First-principles data

VSSe, two-dimensional structure / DFT (LDA) (remark: doubtful) / work function 5.69 eV
C, sheet / rev-vdW-DF2 (remark: doubtful) / work function 4.39 eV
niobium disulphide, two-dimensional structure, two layers, parallel, S over a deeper S / rVV10 / work function 5.51 eV
B2CTe, two-dimensional structure / DFT (r2SCAN) (remark: doubtful) / work function 2.99 eV